Simulation summary

Mg2Ti3O8 (P4332); HSE06; V/N 11.4 Å3/atom
Ta3VSb12O32 (P1); HSE06; computed energy band gap 2.93 eV
CaAl₂SiO₆ (P2₁/c); HSE06; computed direct gap Eg^dir 6.77 eV
Ni₁₆CrSi₇O₃₂ (P4̄3m); r2SCAN+U; V/N 9.4 Å3/atom